Simulation summary

Crystal & Symmetry & Method & Real permittivity ε′ at 633 nm & ε″(633 nm) \\
\hline
La2Ag2Au3 & Cmcm & r²SCAN & -8.1 & 14 \\
Zr2AgIn & I4/mmm & r²SCAN & 1.2 & 14 \\
Ni5Zn2Ge & I4/mmm & r²SCAN & -9.2 & 16 \\
LaPd₃O₄ & Pm3̄n & r²SCAN & 4.7 & 7.0 \\
CaSc2Se3 & Immm & r²SCAN & -0.20 & 1.8 \\
Ti₃Ru₂Au & P4/mmm & r²SCAN & 7.1 & 27 \\
Sc6BiP2Te3 & C2/m & r²SCAN & 6.4 & 9.2 \\
LaIr2GaP & P4/nmm & r²SCAN & 6.6 & 16 \\
Zr4Ru7P6 & Im-3m & r²SCAN & 14 & 20 \\
Ba2PtZn & Amm2 & r²SCAN & -6.4 & 12 \\
Y₃Mg₃AgZn₂ & P6̄2m & r²SCAN & -14 & 20 \\
EuGdSe₂ & R3̄m & r2SCAN+rVV10 & -1.1 & 3.9 \\
ScMgGa₂ & P4/mmm & r²SCAN & 1.1 & 35 \\
Ba₂AgGa₃Ge₄ & P4̄m2 & r²SCAN & 3.7 & 23 \\
V3Mo2B6 & Cmmm & r²SCAN & -1.6 & 19 \\
Pt₈Zn₂As & P4/mmm & r²SCAN & -12 & 33 \\
C15 UMn₂ & - & r²SCAN & -7.6 & 29 \\
AuGe & P6₃/mmc & r²SCAN & -28 & 30 \\
Fe8Ni & I4/mmm & r²SCAN & -3.8 & 20 \\
Fe₂CoPt & P4/mmm & r²SCAN & -4.7 & 34 \\
NbNiCuAl & F-43m & r²SCAN & 5.1 & 21 \\
L10 MnPd & - & r²SCAN & 14 & 41 \\
Y₆Pt₁₃Al₄ & Im3̄m & r²SCAN & -3.2 & 14 \\
Y₆ZnTe₃S₂ & C2/m & r2SCAN+rVV10 & 1.3 & 7.6 \\
TaNiP & P2₁/m & r²SCAN & 7.3 & 18 \\
Ca₃Ni₃Ge & Cmcm & r²SCAN & -4.2 & 13 \\
Sr₆AgIn₅ & Cmmm & r²SCAN & -6.8 & 12 \\
ZrRu5Ga4 & P4/mmm & r²SCAN & 7.1 & 13 \\
CeRuAl & Pnma & r²SCAN & 8.8 & 33 \\
Zr₆RhAs₂ & P6̄2m & r²SCAN & -1.1 & 21 \\
La3Rh2Zn & P4/mmm & r²SCAN & 3.1 & 17 \\
Li₅Mg₂Ag₅ & C2/m & r²SCAN & -17 & 5.2 \\